HISS gives MgHfAsP (P2/m) a mean density of states in a window of roughly ±0.4 eV centred on E_F of 0.075 states/eV per atom, a maximum zone-centre vibrational frequency of the computational cell of 316.6 cm⁻¹ and an energy relative to the composition-weighted average of MgHfAs₂ and MgHfP₂ in their R-3m forms of 10.51 meV atom⁻¹. HSE06 predicts that Ta6Cd3Ag (Amm2) has a mean density of states in a window of roughly ±0.4 eV centred on E_F of 0.395 states/eV per atom. r2SCAN+SOC gives Mg₂ZrIn₅ (C222) a mean density of states in a window of roughly ±0.4 eV centred on E_F of 0.444 states/eV per atom. LDA predicts that TiAl (Pmma) has a mean density of states in a window of roughly ±0.4 eV centred on E_F of 0.972 states/eV per atom. AM05 predicts that CrPdFeNi₃ (R3m) (remark: not the ground state) has a mean density of states in a window of roughly ±0.4 eV centred on E_F of 1.558 states/eV per atom, a spin polarization near the Fermi level of 11.01 % and a maximum local spin moment of 2.844 μB. TPSS gives TiCu (Pmmm) (lattice parameters set to TiIr values) a mean density of states in a window of roughly ±0.4 eV centred on E_F of 1.119 states/eV per atom, a spin polarization near the Fermi level of 12.57 % and a maximum local spin moment of 0.724 μB. WC predicts that NbMoSi₄C₆ (Pmm2) has a mean density of states in a window of roughly ±0.4 eV centred on E_F of 0.302 states/eV per atom. PBEsol gives La₃Y₃Zn₃AlGa₂ (Imm2) a mean density of states in a window of roughly ±0.4 eV centred on E_F of 0.791 states/eV per atom, a G_Hill of 33.75 GPa, an E_VRH of 85.48 GPa, a maximum zone-centre vibrational frequency of the computational cell of 231.1 cm⁻¹, an energy relative to the composition-weighted average of LaYZnAl and LaYZnGa in their F-43m forms of -1.032 meV atom⁻¹ and a Poisson's ratio (Voigt–Reuss–Hill average) of 0.266. LDA gives ordered AgSe₀.₅S₀.₅ (Cm) (remark: doubtful: it relaxed to a cell whose proportions differ from the given one's by over 8%) a mean density of states in a window of roughly ±0.4 eV centred on E_F of 0.474 states/eV per atom and an energy relative to the composition-weighted average of AgSe and AgS in their C2/m forms of 1.195 meV atom⁻¹. r2SCAN predicts that rock-salt TiC (Fm-3m) has a mean density of states in a window of roughly ±0.4 eV centred on E_F of 0.139 states/eV per atom and a maximum zone-centre vibrational frequency of the computational cell of 656.1 cm⁻¹. LDA predicts that TiAlB4 (P6/mmm) (1 + 1 superlattice) has a mean density of states in a window of roughly ±0.4 eV centred on E_F of 0.233 states/eV per atom. HSE06 predicts that Ni₆SnSb (P-6m2) has a mean density of states in a window of roughly ±0.4 eV centred on E_F of 0.406 states/eV per atom, a G_Hill of 72.05 GPa, an E_VRH of 191.4 GPa, a maximum zone-centre vibrational frequency of the computational cell of 260.2 cm⁻¹, an energy relative to the composition-weighted average of Ni₃Sn and Ni₃Sb in their P63/mmc forms of -3.19 meV atom⁻¹ and a Poisson's ratio (Voigt–Reuss–Hill average) of 0.328. WC gives Y₂Ru₄Ge₂AsP (Amm2) a mean density of states in a window of roughly ±0.4 eV centred on E_F of 0.404 states/eV per atom. TM predicts that LaLuCo₂Si₂ (Imma) (+2.4% [100] uniaxial strain, lateral dimensions fixed) has a mean density of states in a window of roughly ±0.4 eV centred on E_F of 0.608 states/eV per atom. HSE06 predicts that Fe₃GaZn₂ (P6/mmm) (lattice parameters set to Fe₃GaSn₂ values) has a mean density of states in a window of roughly ±0.4 eV centred on E_F of 0.468 states/eV per atom and a maximum local spin moment of 3.034 μB. LDA predicts that MgCd₂Ir₂Ag (I4mm) has a mean density of states in a window of roughly ±0.4 eV centred on E_F of 0.506 states/eV per atom. WC predicts that Ti₄LiCu (Cmmm) has a mean density of states in a window of roughly ±0.4 eV centred on E_F of 0.866 states/eV per atom. PBEsol gives Cu₂ZrTe₃ (C2/m) (at p = 4 GPa) a mean density of states in a window of roughly ±0.4 eV centred on E_F of 0.179 states/eV per atom. PBEsol gives FeNi₅Ga₂ (I4/mmm) a mean density of states in a window of roughly ±0.4 eV centred on E_F of 0.884 states/eV per atom, a spin polarization near the Fermi level of -53.25 %, a G_Hill of 77.64 GPa, an E_VRH of 206.3 GPa, a maximum zone-centre vibrational frequency of the computational cell of 297.6 cm⁻¹ and a maximum local spin moment of 2.505 μB. LDA predicts that La2YCd3 (P-3m1) has a mean density of states in a window of roughly ±0.4 eV centred on E_F of 1.064 states/eV per atom. PBEsol gives LaCeIr₂Ga₆ (Amm2) a mean density of states in a window of roughly ±0.4 eV centred on E_F of 1.228 states/eV per atom and an energy relative to the composition-weighted average of LaIrGa₃ and CeIrGa₃ in their I4mm forms of 5.420 meV atom⁻¹. HSE06 predicts that Li3Rh6Si2Ge (Immm) has a mean density of states in a window of roughly ±0.4 eV centred on E_F of 0.189 states/eV per atom, a G_Hill of 119.3 GPa, an E_VRH of 300.4 GPa, a maximum zone-centre vibrational frequency of the computational cell of 505.3 cm⁻¹, an energy relative to the composition-weighted average of LiRh₂Ge and LiRh₂Si in their Fm-3m forms of 2.466 meV atom⁻¹ and a Poisson's ratio (Voigt–Reuss–Hill average) of 0.259. HSEsol+SOC gives ordered Hf₀.₅Ti₀.₅B₂ (P6/mmm) (1/1 SL) (remark: doubtful: the average over energy may be far from the value at the Fermi level itself, and can even change the other way) a mean density of states in a window of roughly ±0.4 eV centred on E_F of 0.102 states/eV per atom. LDA gives HfZr₂Ga₃Al₆ (Fmmm) a mean density of states in a window of roughly ±0.4 eV centred on E_F of 0.331 states/eV per atom.